DFT results

When V2AlC MAX phase (P63/mmc) (at 12 GPa) is calculated with DFT (LDA), the theoretical band gap is 0.00 eV. When V2AlC (MAX phase, P63/mmc) at ambient pressure is measured, the band gap is 0 eV (a metal, no gap).

When Al4As3Sb (P3m1) is calculated with DFT-HSE06, the theoretical band gap is 1.20 eV.